{"formula": "wurtzite GaN", "sg": "P63mc", "case": "interstitial B, in the lowest form on its migration path", "xc": "r2SCAN", "remark": "a rival form or path lies close; not checked against measurements", "lowest eigenvalue of the elastic dipole tensor in charge state +1, with the Fermi level at the VBM (positive for lattice expansion) [eV]": 11.3, "P2 (principal elastic dipole components ordered P1 ≤ P2 ≤ P3, positive = expansive), q = +1, EF = E_VBM [eV]": 15.6, "highest principal component of the elastic dipole tensor, P_max (charge state +1, Fermi level at the valence band maximum, positive for expansion of the host) [eV]": 25.4}
{"formula": "monoclinic HfO₂", "sg": "P2₁/c", "case": "point defect Cr_Hf, minimum-energy configuration at every charge state", "xc": "DD-r2SCAN", "remark": "the supercell may bias an open shell's anisotropy; not checked against measurements", "lowest eigenvalue of the elastic dipole tensor in charge state -1, with the Fermi level at the VBM (positive for lattice expansion) [eV]": -10.5, "P2 (principal elastic dipole components ordered P1 ≤ P2 ≤ P3, positive = expansive), q = -1, EF = E_VBM [eV]": -2.0, "highest principal component of the elastic dipole tensor, P_max (charge state -1, Fermi level at the valence band maximum, positive for expansion of the host) [eV]": 1.7}
{"formula": "4H-SiC", "case": "point defect Ti_Si, minimum-energy configuration at every charge state", "xc": "r2SCAN", "remark": "not checked against measurements", "lowest eigenvalue of the elastic dipole tensor in charge state -1, with the Fermi level at the VBM (positive for lattice expansion) [eV]": 8.6, "P2 (principal elastic dipole components ordered P1 ≤ P2 ≤ P3, positive = expansive), q = -1, EF = E_VBM [eV]": 9.0, "highest principal component of the elastic dipole tensor, P_max (charge state -1, Fermi level at the valence band maximum, positive for expansion of the host) [eV]": 12.8}
{"formula": "wurtzite AlN", "case": "point defect Taᵢ, at the energy minimum of the migration path", "xc": "r2SCAN", "remark": "the supercell may bias an open shell's anisotropy; not checked against measurements", "lowest eigenvalue of the elastic dipole tensor in charge state +2, with the Fermi level at the VBM (positive for lattice expansion) [eV]": 17.2, "P2 (principal elastic dipole components ordered P1 ≤ P2 ≤ P3, positive = expansive), q = +2, EF = E_VBM [eV]": 20.7, "highest principal component of the elastic dipole tensor, P_max (charge state +2, Fermi level at the valence band maximum, positive for expansion of the host) [eV]": 41.7}